Simulation summary

r²SCAN predicts that PtMgLa2O6 (space group No. 148) (at 300 K) has a 50% quantile of the κ_L-weighted phonon frequency distribution of 90 cm⁻¹ and a 90% quantile of the κ_L-weighted phonon frequency distribution of 481 cm⁻¹. r²SCAN predicts that IrRhLaO6 (space group No. 163) has a mean force-constant self-term for La of 111 N/m, a mean force-constant self-term for Rh of 501 N/m, a mean force-constant self-term for Ir of 677 N/m and a mean force-constant self-term for O of 199 N/m.